DFT results

ZrSiCSn in Pmm2 by PBE -> atomic volume 19 Å3/atom
CuAl2B6 in C2/m, -2.4% biaxial strain in the (001) plane by PBEsol -> atomic volume 8 Å3/atom